Simulation summary

Calculations on the reaction O-H* + MoO2Cl2 → O-MoO2Cl* + HCl at a full inhibitor layer of acetylacetone (enol) (bound by Hacac + OH* → C5H7O2* + H2O; 0.7 per nm²) on methyl-functionalized amorphous SiO$_2$ (model of SiOCH) with 2.8 Si-CH$_3$/nm² and 1.4 OH/nm² (in-plane cell area 1.45 nm², pressure of the gas 10 Pa) with transition-state theory on HSE06-D3(BJ)//r²SCAN+rVV10 (remark: not checked against measurements; one patch of a glass that a learned potential made; the slab may have a lower form; with estimated vibrations) yield a base-10 logarithm of the per-site net rate in s⁻¹ at 250 °C, assuming no competing reactions of -14.0, a base-10 logarithm of the per-site net rate in s⁻¹ at 400 °C, assuming no competing reactions of -11.0 and a base-10 logarithm of the per-site net rate in s⁻¹ at 550 °C, assuming no competing reactions of -9.0.